reaction Ni(iPr-amd)2(g) → Ni(s) + 2 CH3CH(CH3)NC(CH3)NC(CH3)CH3(g) + H2(g), iPr-amd: N,N'-diisopropylacetamidinate
functional: ωB97M(2) with measured sublimation enthalpies
remark: the same calculation in ωB97M-V missed its lab check
enthalpy change of the reaction at 298 K: 0.90 eV

reaction 3 Ir(acac)3(g) + 1/2 Si2Cl6(g) + 15 H2(g) → Ir3Si(s) + 9 CH3CHCH2(g) + 9 CH2CO(g) + 3 HCl(g) + 9 H2O(g), acac: acetylacetonate
functional: ωB97M(2) with measured sublimation enthalpies and rev-vdW-DF2's formation energy of the solid
remark: the same calculation in ωB97M-V missed its lab check
enthalpy change of the reaction at 298 K: 10.29 eV